Calculated properties

[DFT (r2SCAN)] vacant O site with NH introduced, near the interface of amorphous ZrO₂ on amorphous Al₂O₃, depth in a-Al₂O₃ = 0.1 Å, relative to interface 1 (remark: one site in one model; this method missed its lab check): N–H bond length in charge state 0 = 1.027 angstrom, harmonic N-H bond-stretching frequency, q = 0 = 3351 cm-1, anharmonic ν(N-H), q = 0 = 3204 cm-1, harmonic N-D bond-stretching wavenumber, charge state q = 0 = 2449 cm-1, anharmonic N-D LVM wavenumber, q = 0 = 2370 cm-1